DFT results

MACE-MPA-0 (machine-learned potential) predicts that MgZnZr₆O₂ in Fm-3m has an atomic volume of 17.9 Å³ per atom.
r²SCAN predicts that MgZn₃Hg₂O₆ in Pm has an E_form of -1.38 eV per atom.
r2SCAN+rVV10 predicts that PtNi3O6 in R3 (+3% biaxial strain in the (0001) plane) has a calculated Eg of 0.56 eV.
SevenNet-l3i5 (machine-learned potential) predicts that Y2CrN in R-3m (+1.5% biaxial strain in the (0001) plane) has an atomic volume of 20.6 Å³ per atom.